{"compound": "cubic Cd2FN", "space_group": "Fd-3m", "system": "on the lattice of Ca2NF", "method": "HSE", "near-Fermi-level density of states (DOS, window half-width ≈ 0.4 eV) [states/eV per atom]": 0.208}
{"compound": "monoclinic Hf2O8SiTi", "space_group": "P2/m", "method": "GGA-PBEsol", "remark": "doubtful", "electron band mass [m_0]": 1.25}
{"compound": "tetragonal Ca3In2O6", "space_group": "I4/mmm", "method": "HSE", "crystallographic density D_x [g/cm^3]": 4.646, "mean NN distance [angstrom]": 2.116, "a-axis length [angstrom]": 4.054, "lattice parameter c [angstrom]": 19.39, "⟨d⟩ from the In site to its 5 NNs [angstrom]": 2.065}
{"compound": "D03-ordered triiron aluminide", "method": "vdW-DF-cx", "calculated E_gap [eV]": 0.00, "experimental value": "band gap = 0 eV (metallic, no gap)"}
{"compound": "KVN2", "space_group": "Fd-3m", "method": "r²SCAN", "minimum optical phonon frequency ω_min at the Γ point (imaginary modes negative) [cm⁻¹]": -158.4}
{"compound": "tetragonal La2NiO6Sn", "space_group": "P4/mmm", "system": "at 4.5 GPa", "method": "GGA-PBEsol", "near-Fermi-level density of states (DOS, window half-width ≈ 0.2 eV) [states/eV per atom]": 0.158, "electron spin polarization in an energy window around E_F [%]": 11.17, "largest local magnetic moment (spin contribution) [Bohr magnetons]": 0.420}
{"compound": "AgAlS2", "space_group": "Pna21", "system": "+3% uniaxial strain along [001], other dimensions held", "method": "HSE", "mean NN distance [angstrom]": 2.348, "shortest Ag nearest-neighbour distance [angstrom]": 2.592, "distance from Ag to its farthest first-shell neighbor [angstrom]": 2.639}
{"compound": "monoclinic CrIr2Te4", "space_group": "C2/m", "method": "HSE", "largest local magnetic moment (spin contribution) [Bohr magnetons]": 3.743}
{"compound": "In3AlAs4", "space_group": "Pm", "system": "P1 order with 42% unlike pairs", "method": "GGA-PBEsol", "volume per atom [Å3/atom]": 26.8}
{"compound": "RaPbCl6", "space_group": "R-3", "system": "on the lattice of RaSnCl6", "method": "r²SCAN", "remark": "doubtful", "orientationally averaged effective hole mass (harmonic average) [m_0]": 2.055}
{"compound": "tetragonal Cd2Mg3Se6Zn", "space_group": "P-4m2", "method": "r²SCAN", "ΔE_f [eV per atom]": -1.12}
{"compound": "B19 PtTi", "space_group": "Pmma", "system": "+1% biaxial strain in the (100) plane", "method": "GGA-PBEsol", "near-Fermi-level density of states (DOS, window half-width ≈ 0.2 eV) [states/eV per atom]": 1.052, "mean Fermi speed [10⁵ m/s]": 3.124, "strain energy per atom [meV per atom]": 3.069, "mean in-plane stress σ_∥ (positive = tensile) [GPa]": 3.392}